Computed values

- (11-20)-oriented ordered Sc₀.₅Al₀.₅N surface (P-6m2), slab thickness = 7.0 Å: PBE calculated energy band gap 1.11 eV
- (010)-oriented antimony(III) telluride surface (Immm), slab thickness = 9.4 Å: PBE+D3(BJ) calculated energy band gap 0.00 eV; vs measured: Sb2Te3 (phase not stated): band gap 0.3 eV (approximate value, p-type)